First-principles data

gas-phase reaction Ir(acac)(cod) → Ir(CH3)(cod) + CH3C(O)CHCO, acac: acetylacetonate, cod: 1,5-cyclooctadiene
functional: rev-vdW-DF2//PBE0-D3(BJ)
remark: the same calculation in ωB97M-V missed its lab check on main-group barriers; the saddle lies below the separated products; a bond opens before this saddle, over an unknown barrier
activation enthalpy at 298 K (one step): 148.1 kJ/mol

the gas-phase reaction TeH(OSiMe3) → Te + SiMe3(OH)
functional: ωB97M(2)//PBE0-D3(BJ)
remark: not checked against measurements; the products need a change of spin
activation enthalpy at 298 K (one step): 166.8 kJ/mol

gas-phase reaction WH6 + H2O → WH5(OH) + H2
functional: ωB97M(2)//PBE0-D3(BJ)
remark: not checked against measurements; the reactants first form a complex; the barrier from the reactants' complex may be much higher
activation enthalpy at 298 K (one step, from separated reactants): -32.8 kJ/mol

gas-phase reaction Al(CH3CH(CH3)O)(CH3)2 + cyclo[CH2SiH2CH2SiH2] → Al(CH2SiH2CH2SiH2OCH(CH3)2)(CH3)2, second reactant: a molecular model of a carbosilane ring of two Si; surface modeled: a low-k organosilicate
functional: r²SCAN-D4//ωB97X-D3(BJ)
remark: not checked against measurements; another of the model's groups binds in the highest saddle, which may lie too low
activation enthalpy at 298 K (from separated reactants, singlet path): -11.1 kJ/mol

the gas-phase reaction Mg(iPr-amd)2 + H2O → Mg(OH)(iPr-amd) + HiPr-amd, iPr-amd: N,N'-diisopropylacetamidinato
functional: ωB97M(2)//ωB97M-V
remark: not checked against measurements; the saddle lies below the separated products; the reactants first form a complex; a lower saddle may have been missed; the barrier from the reactants' complex may be much higher
activation enthalpy at 298 K (one step, from separated reactants): -40.3 kJ/mol

gas-phase reaction Ga(vinyl)Cl2 → GaHCl2 + C2H2
functional: PBE0-D3(BJ)
remark: not checked against measurements
activation enthalpy at 298 K (one step): 253.4 kJ/mol
activation entropy at 298 K and 1 bar (one step): -6 J/(mol K)

gas-phase reaction SeH(OiPr) → SeH(OH) + propene
functional: PBE0-D3(BJ)
remark: not checked against measurements
activation enthalpy at 298 K (one step): 222.5 kJ/mol
activation entropy at 298 K and 1 bar (one step): 9 J/(mol K)

gas-phase reaction GeCl3(NEtMe) → GeCl3(NHMe) + C2H4
functional: r²SCAN-D4//PBE0-D3(BJ)
remark: not checked against measurements
activation enthalpy at 298 K (one step): 268.5 kJ/mol

the gas-phase abstraction Ru(chd)(CO)3 + H → Ru(cyclo[CH2CHCHCHCHCH])(CO)3 + H2, chd: 1,3-cyclohexadiene
functional: PW6B95-D3(BJ)//ωB97X-D3(BJ)
remark: the same calculation in ωB97M-V missed its lab check on activation energies
activation enthalpy at 298 K (from separated reactants, doublet path): 3.6 kJ/mol

the gas-phase reaction AsH2(OMe) → AsH3 + HCHO
functional: CCSD(T)//PBE0-D3(BJ)
remark: not checked against measurements
activation enthalpy at 298 K (one step): 297.7 kJ/mol

the gas-phase reaction CH3CH2SH + cyclo[CH2SiH2CH2SiH2] → CH3CH2SSiH2CH2SiH2CH3, second reactant: a molecular model of a carbosilane ring of two Si; surface modeled: a low-k organosilicate
functional: CCSD(T)//ωB97X-D3(BJ)
remark: not checked against measurements
activation enthalpy at 298 K (from separated reactants, singlet path): 170.2 kJ/mol

formation of MoO(OH)Cl2I from MoO2Cl2 and HI via gas-phase addition
functional: PW6B95-D3(BJ)//ωB97X-D3(BJ)
remark: not checked against measurements
activation enthalpy at 298 K (from separated reactants, singlet path): 59.2 kJ/mol

the gas-phase reaction MoO(OiPr)4 → Mo(O)H(OiPr)3 + Me2CO
functional: ωB97M(2)//ωB97M-V
remark: not checked against measurements
activation enthalpy at 298 K (one step): 159.3 kJ/mol

gas-phase reaction SbH2(OEt) → SbH2(OH) + C2H4
functional: ωB97M(2)//PBE0-D3(BJ)
remark: not checked against measurements
activation enthalpy at 298 K (one step): 260.9 kJ/mol

the gas-phase abstraction Al(CH3)2Cl + Cl → Al(CH2)(CH3)Cl + HCl
functional: r²SCAN-D4//ωB97X-D3(BJ)
remark: the same calculation in ωB97M-V missed its lab check on activation energies; the saddle lies below the separated products
activation enthalpy at 298 K (from separated reactants, doublet path): -62.9 kJ/mol

gas-phase reaction Ge(OtBu)4 + NH3 → Ge(NH2)(OtBu)3 + tBuOH
functional: PBE0-D3(BJ)
remark: not checked against measurements; the barrier from the reactants' complex may be much higher
activation enthalpy at 298 K (one step, from separated reactants): 100.2 kJ/mol
activation entropy at 298 K and 1 bar (one step, from separated reactants): -156 J/(mol K)

gas-phase reaction Ru(C2H5)Cp(CO) + Si(CH3)(OSiH3)3 → Ru(Si(OSiH3)3)(C2H5)(CH3)Cp(CO), second reactant: a molecular model of a methyl; surface modeled: a low-k organosilicate
functional: PW6B95-D3(BJ)//ωB97X-D3(BJ)
remark: not checked against measurements; another of the model's groups binds in the highest saddle, which may lie too low; part of the path wasn't followed, so the barrier may be higher
activation enthalpy at 298 K (from separated reactants, singlet path): 62.0 kJ/mol

metathesis reaction ZnCl2 + SiH2Cl2 → ZnHCl + SiHCl3 in the gas phase
functional: CCSD(T)//ωB97X-D3(BJ)
remark: not checked against measurements; its basis overbinds saddles with such heavy atoms, so the barrier is probably too low
activation enthalpy at 298 K (from separated reactants, singlet path): 80.0 kJ/mol

gas-phase reaction Zn(OiPr)2 + H2O → Zn(OH)(OiPr) + iPrOH
functional: ωB97M-V//PBE0-D3(BJ)
remark: not checked against measurements; the saddle lies below the separated products; the reactants first form a complex; the barrier from the reactants' complex may be much higher
activation enthalpy at 298 K (one step, from separated reactants): -23.1 kJ/mol
Gibbs energy of activation at 298 K and 1 bar (one step, from separated reactants): 24 kJ/mol
Gibbs energy of activation at 500 K and 1 bar (one step, from separated reactants): 57 kJ/mol
Gibbs energy of activation at 700 K and 1 bar (one step, from separated reactants): 89 kJ/mol

gas-phase reaction W(OiPr)6 + H2O → W(OH)(OiPr)5 + iPrOH
functional: ωB97M(2)//PBE0-D3(BJ)
remark: not checked against measurements; the barrier from the reactants' complex may be much higher
activation enthalpy at 298 K (one step, from separated reactants): 85.6 kJ/mol

gas-phase reaction TiCl3(NEt2) → TiHCl3 + EtN=CHMe
functional: ωB97M-V//PBE0-D3(BJ)
remark: not checked against measurements; the saddle lies below the separated products
activation enthalpy at 298 K (one step): 189.3 kJ/mol
Gibbs energy of activation at 298 K and 1 bar (one step): 193 kJ/mol
Gibbs energy of activation at 500 K and 1 bar (one step): 194 kJ/mol
Gibbs energy of activation at 700 K and 1 bar (one step): 195 kJ/mol

the gas-phase reaction AlMe2(OtBu) → AlMe2(OH) + Me2C=CH2
functional: ωB97M-V//PBE0-D3(BJ)
remark: not checked against measurements
activation enthalpy at 298 K (one step): 254.7 kJ/mol
Gibbs energy of activation at 298 K and 1 bar (one step): 252 kJ/mol
Gibbs energy of activation at 500 K and 1 bar (one step): 251 kJ/mol
Gibbs energy of activation at 700 K and 1 bar (one step): 249 kJ/mol

gas-phase reaction Rh(MeCp)(chd) → Rh(cyclo[CH2CHCHCHCHCH]) + MeCpH, MeCpH: 1-methylcyclopentadiene, chd: 1,3-cyclohexadiene
functional: rev-vdW-DF2//PBE0-D3(BJ)
remark: the same calculation in ωB97M-V missed its lab check on main-group barriers; the saddle lies below the separated products
activation enthalpy at 298 K (one step): 243.3 kJ/mol

gas-phase protolysis TiCpCl3 + HCOOH → Ti(HCOO)CpCl2 + HCl
functional: PW6B95-D3(BJ)//ωB97X-D3(BJ)
remark: the same calculation in ωB97M-V missed its lab check on activation energies
activation enthalpy at 298 K (from separated reactants, singlet path): 23.1 kJ/mol

gas-phase reaction Ta(OMe)5 + NH3 → Ta(NH2)(OMe)4 + MeOH
functional: CCSD(T)//PBE0-D3(BJ)
remark: not checked against measurements; the saddle lies below the separated products; the barrier from the reactants' complex may be much higher
activation enthalpy at 298 K (one step, from separated reactants): 11.4 kJ/mol

gas-phase abstraction Rh(acac)(cod) + OH → Rh(cyclo[CH2CH2CHCHCH2CHCHCH])(acac) + H2O, acac: acetylacetonate, cod: 1,5-cyclooctadiene
functional: PW6B95-D3(BJ)//ωB97X-D3(BJ)
remark: the same calculation in ωB97M-V missed its lab check on activation energies
activation enthalpy at 298 K (from separated reactants, doublet path): -29.5 kJ/mol

gas-phase reaction SnI4 + HF → SnFI3 + HI
functional: PBE0-D3(BJ)
remark: not checked against measurements; the barrier from the reactants' complex may be much higher
activation enthalpy at 298 K (one step, from separated reactants): 85.4 kJ/mol
activation entropy at 298 K and 1 bar (one step, from separated reactants): -125 J/(mol K)

gas-phase reaction Ru(C2H5)Cp(CO) + C6H5OH → RuH(OC6H5)(C2H5)Cp(CO), second reactant: a molecular model of a phenolic hydroxyl; surface modeled: an oxidised carbon mask, or a resist
functional: PW6B95-D3(BJ)//ωB97X-D3(BJ)
remark: not checked against measurements
activation enthalpy at 298 K (from separated reactants, singlet path): 87.3 kJ/mol

the gas-phase reaction Si(NHMe)(OMe)3 → SiH(OMe)3 + HN=CH2
functional: PBE0-D3(BJ)
remark: not checked against measurements
activation enthalpy at 298 K (one step): 320.6 kJ/mol
activation entropy at 298 K and 1 bar (one step): -35 J/(mol K)

the gas-phase reaction SbH2(OSiMe3) → SbH + SiMe3(OH)
functional: PBE0-D3(BJ)
remark: not checked against measurements; the products need a change of spin
activation enthalpy at 298 K (one step): 196.1 kJ/mol
activation entropy at 298 K and 1 bar (one step): -2 J/(mol K)

gas-phase reaction SiH3(OPh) → SiH2 + phenol
functional: ωB97M-V//PBE0-D3(BJ)
remark: not checked against measurements
activation enthalpy at 298 K (one step): 324.2 kJ/mol
Gibbs energy of activation at 298 K and 1 bar (one step): 322 kJ/mol
Gibbs energy of activation at 500 K and 1 bar (one step): 320 kJ/mol
Gibbs energy of activation at 700 K and 1 bar (one step): 318 kJ/mol

metathesis reaction SiHCl3 + Al(CH3)3 → SiCl3CH3 + AlH(CH3)2 in the gas phase
functional: ωB97M-V//ωB97X-D3(BJ)
remark: not checked against measurements
activation enthalpy at 298 K (from separated reactants, singlet path): 78.2 kJ/mol